First-principles data

* Al$_{3}$As$_{2}$InSb$_{2}$ (Amm2, #38): HSE06 hybrid DFT heat of formation -0.37 eV per atom